First-principles data

Crystal	System	Functional	Remark	Result
α-cristobalite SiO2(101) with a single-silanol density of 4.9 nm⁻²	reaction O-H* + In(acac)3 → O-In(acac)2* + Hacac (first ligand exchange), 1.63 nm² supercell	r2SCAN+rVV10	-	highest occupied level of the slab (before the step, relative to vacuum) -8.31 eV; lowest unoccupied level of the slab (before the step, relative to vacuum) -1.60 eV; change in the cell's outward dipole (at the transition state, from the surface before the step) 0.95 e Å; Hirshfeld charge of the reacting H atom (at the transition state) 0.09 e
amorphous indium gallium oxide with an atomic In:Ga ratio of 3:1	O atom (bonded to 2 In and 1 Ga; 3.36 Å from the defect) at interstitial H (charge -1; as a hydroxyl; nearest metals Ga at 2.3 Å, In at 2.6 Å, In at 2.8 Å, Ga at 3.0 Å and In at 3.3 Å)	r2SCAN	such values missed their lab check; a learned potential made the glass; the structure isn't a minimum in HSE06; it may ionize in a larger cell; metals trap two of the electrons, and in HSE06 such forms are almost never as stable as charge +1; includes a lasting rearrangement of the glass	quadrupole coupling C_Q of ¹⁷O 6.40 MHz; field-gradient asymmetry η 0.47